Calculated properties

| crystal | symmetry | system | functional | calculated lowest direct bandgap [eV] | observed |
|---|---|---|---|---|---|
| AlAsSSe₃ | P1 | +0.8% uniaxial strain along [010] | AM05 | 1.185 | - |
| C₂₅H₂₀BrNO₃ | P1 | at 1.5 GPa | DFT (LDA) | 2.823 | - |
| Pb4Ga4GeS12 | P-421c | +3.6% biaxial strain in the (001) plane, other dimensions held | GW (G₀W₀@PBE) | 3.276 | unstrained Pb4Ga4GeS12 (tetragonal, P-421c): band gap 2.35 eV (approximate) |
| P2TeS8 | C2/m | - | revPBE0+SOC | 2.363 | - |